Formula	Symmetry	Theory	Remark	Result
Sn8GeSi7	P-4	PET-OMat-S (machine-learned potential)	-	K0 52 GPa
NbTiLu₂O₇	Cmcm, orthorhombic	r2SCAN	doubtful	hole effective mass (harmonic mean over directions) 4.334 m_0